Simulation summary

Pd$_{2}$Pt$_{5}$Bi in Pbam, #55; DFT (r2SCAN); occupation n_4d per Pd atom: 9.3; Pd 4d-band center vs. E$_{F}$ (occupied states): -2.79 eV; occupation n_5d per Pt atom: 9.0; Pt 5d-band center vs. E$_{F}$ (occupied states): -3.00 eV; occupation n_6s per Bi atom: 1.7; Bi 6s-band center vs. E$_{F}$ (occupied states): -11.56 eV
SrCo4O8 in C2/m; r2SCAN+U; electron effective mass m$_{e}$* along the b direction: 3.1 mₑ; effective mass of electrons at an angle of 3° to the crystallographic a axis: 5.7 mₑ; m$_{e}$* at 3° from the ab-plane normal: 30 mₑ
NaPaSe$_{2}$S in Cmcm, #63; r2SCAN+rVV10; average atomic basin volume of sodium from Bader analysis: 10.0 Å^3; average atomic basin volume of protactinium from Bader analysis: 19.6 Å^3; average atomic basin volume of selenium from Bader analysis: 35.1 Å^3; average atomic basin volume of sulfur from Bader analysis: 30.8 Å^3
C$_{14}$H$_{10}$CuN$_{4}$O$_{6}$S$_{2}$ in P$\bar{1}$, #2; r2SCAN+rVV10; occupation n_3d per Cu atom: 9.2; Cu 3d-band center vs. VBM (occupied states): -1.87 eV; occupation n_2p per C atom: 2.7; C 2p-band center vs. VBM (occupied states): -5.45 eV; occupation n_2p per O atom: 4.8; O 2p-band center vs. VBM (occupied states): -4.07 eV
CaLaFeTaO$_{6}$ in Pc, #7; r2SCAN+U; effective hole mass parallel to b: 3.2 mₑ
RbNiP in P4/nmm, #129; r2SCAN+rVV10; formation energy per atom: -0.48 eV/atom
IrPt$_{2}$Zn$_{4}$ in Cmmm, #65, 193Ir Mössbauer spectroscopy; DFT (r2SCAN); isomeric shift of iridium referred to Ir metal: -0.80 mm/s
Mg4Pt2In5 in P2/m; DFT (r2SCAN); elastic stiffness C44: 29.2 GPa; elastic stiffness C55: 23.9 GPa; elastic stiffness C66: 20.4 GPa; elastic stiffness C15: -10.4 GPa; elastic stiffness C25: 5.8 GPa; elastic stiffness C35: -2.2 GPa
Cr$_{2}$TiSe$_{4}$ in Cm, #8; DFT (r2SCAN); normalized volume derivative of the magnetic moment, (V/M)(dM/dV): 0.24; modulus of hydrostatic compression: 66.9 GPa
La₂FeSnO₆ in R-3; r2SCAN+U; mean net atomic charge of La from Bader analysis: 2.14 e; mean net atomic charge of Fe from Bader analysis: 1.47 e; mean net atomic charge of Sn from Bader analysis: 2.52 e; mean net atomic charge of O from Bader analysis: -1.38 e
Eu2TeF2 in I4/mmm; DFT (r2SCAN); magnetic moment per atom: 2.80 μ_B/atom
Ba$_{3}$WO$_{6}$ in P1, #1; DFT (r2SCAN); elastic stiffness C45: 1.2 GPa; elastic stiffness C46: 0.7 GPa; elastic stiffness C56: 1.0 GPa
RbAgHg$_{2}$Br$_{6}$ in C2/c, #15; r2SCAN+rVV10; occupation n_4p per Br atom: 5.6; Br 4p-band center vs. VBM (occupied states): -1.84 eV
Zr2PtCu in P21/m; DFT (r2SCAN); optical absorption per unit volume of a small spherical particle in water between 400 and 700 nm: 17 μm²/μm³; optical absorption per unit volume of a small spherical particle in water between 700 and 1350 nm: 4.7 μm²/μm³
MgFeF$_{4}$ in P$\bar{1}$, #2; r2SCAN+U; bulk modulus K: 69 GPa
V$_{2}$RhIr in Cmmm, #65; DFT (r2SCAN); N(E$_{F}$) including spin-orbit coupling: 0.60 per eV per atom; atomization energy per atom with SOC: 5.74 eV/atom
NH$_{4}$ZnBr$_{3}$ in P1, #1; r2SCAN+rVV10; volume per atom: 19.4 Å3/atom
Rb$_{3}$Pd$_{2}$O$_{6}$ in R$\bar{3}$, #148; DFT (r2SCAN); Pd 4d PDOS at E$_{F}$ (states/eV/Pd atom): 0.40; O 2p PDOS at E$_{F}$ (states/eV/O atom): 0.32
NbS2ICl in P-1; r2SCAN+rVV10; formation energy per atom: -1.02 eV/atom
LaNbO$_{4}$ in I4$_{1}$/amd, #141; DFT (r2SCAN); mean net atomic charge of La from Bader analysis: 2.26 e; mean net atomic charge of Nb from Bader analysis: 2.67 e; mean net atomic charge of O from Bader analysis: -1.23 e
Cu$_{3}$Si in P6$_{3}$/mmc, #194; DFT (r2SCAN); average atomic basin volume of copper from Bader analysis: 12.3 Å^3; average atomic basin volume of silicon from Bader analysis: 13.0 Å^3
Ta$_{3}$Cu$_{3}$N in Fd$\bar{3}$m, #227; DFT (r2SCAN); unscreened Drude plasma energy: 2.99 eV; lowest bulk plasmon energy: 18.88 eV; plasmonic quality factor −ε$_{1}$/ε$_{2}$ at 633 nm: 0.00; fraction of incident sunlight absorbed by an opaque specimen: 41 %; light transmittance τ$_{v}$ of a 10 nm layer: 26 %; mean imaginary part of the interband dielectric function from 800 to 2500 nm: 48
Na$_{2}$AgOsCl$_{8}$ in P2/m, #10; r2SCAN+rVV10; DOS effective mass m$_{d}$* of the conduction band: 7.9 mₑ; electron effective density of states (Nc) at 300 K: 5.6e+20 cm^-3; energy offset of the next same-spin conduction band: 0.00 eV; hole effective mass m$_{h}$*: 1.8 mₑ; hole density-of-states effective mass: 3.7 mₑ; effective density of states in the valence band at 300 K: 1.8e+20 cm^-3
C$_{6}$H$_{14}$Cr$_{3}$N$_{2}$O$_{10}$ in P$\bar{1}$, #2; r2SCAN+U+rVV10; mean net atomic charge of N from Bader analysis: -1.08 e; mean net atomic charge of H from Bader analysis: 0.17 e; mean net atomic charge of Cr from Bader analysis: 2.18 e; mean net atomic charge of C from Bader analysis: 0.26 e; mean net atomic charge of O from Bader analysis: -0.83 e
La$_{5}$Rh$_{2}$Ga$_{5}$ in C2/m, #12; DFT (r2SCAN); average atomic basin volume of lanthanum from Bader analysis: 24.2 Å^3; average atomic basin volume of rhodium from Bader analysis: 24.5 Å^3; average atomic basin volume of gallium from Bader analysis: 25.5 Å^3
Sc$_{3}$Rh$_{4}$As$_{4}$ in Immm, #71; DFT (r2SCAN); nearest-neighbour Rh–As distance: 2.41 angstrom; nearest-neighbour Sc–As distance: 2.86 angstrom
K$_{3}$Sc$_{3}$NpTe$_{8}$ in R$\bar{3}$m, #166; r2SCAN+rVV10; effective mass of electrons: 3.50 mₑ
Hf$_{2}$SnC in R$\bar{3}$m, #166; DFT (r2SCAN); electronic density of states at the Fermi level N(E$_{F}$): 0.44 per eV per atom
Ho$_{2}$Fe$_{3}$Si$_{5}$ in P4/mnc, #128; DFT (r2SCAN); total moment (4f moments not included): 0.00 μB per formula unit
C$_{14}$H$_{14}$Cu$_{2}$I$_{2}$N$_{4}$ in C2/c, #15; r2SCAN+rVV10; band gap pressure coefficient: -43.0 meV/GPa; calculated ∂E$_{g}$/∂(ln V): 0.61 eV; calculated hydrostatic deformation potential of the lowest direct gap (dE/d ln V): 0.56 eV; modulus of hydrostatic compression: 14.3 GPa
Sr6Cr9O2S22 in R-3; DFT (r2SCAN); saturation magnetization: 0.29 T; P(E$_{F}$): 98 %
La$_{3}$Cu$_{2}$In$_{3}$ in C2/m, #12; DFT (r2SCAN); lightness in the CIE L*a*b* color space: 81; CIELAB a*: -2; b* value: 8; CIE 1976 a,b chroma: 8